Computed values

wurtzite gallium nitride [P6_3mc], ruthenium-on-gallium substitution, charge +2, spin 1/2, about Cs symmetry, nucleus: Ga with 4 N at 1.92 to 2.05 Å, 3.24 Å from the atom with the most spin, mean of 2 alike; PBEsol on HSE06 geometries (remark: the isotropic part lacks core polarization); Fermi contact term for ⁶⁹Ga 40.3 MHz; b(⁶⁹Ga) (axial hf term, A∥ = a + 2b) 7.20 MHz